Calculated properties

gas-phase oxidative addition IrCp + CH3CH2I → Ir(C2H5)CpI
functional: ωB97X-D3(BJ)
entropy of reaction at 298 K and 1 bar: -208.2 J/(mol K)
zero-point vibrational energy contribution to the heat of reaction: 6.5 kJ/mol